Simulation summary

Crystal & Symmetry & Case & Method & Result \\
\hline
Al4HfZrC5 & R3m & neutral vacant aluminum site (site 1 of 4), 33 atoms per supercell, pure elements as reference & DFT-PBE & E_f 6.1 eV \\
InAl2As3 & I-4m2 & (100) surface, 8.2 Å film & DFT (LDA) & E_surf 0.8 J/m^2 \\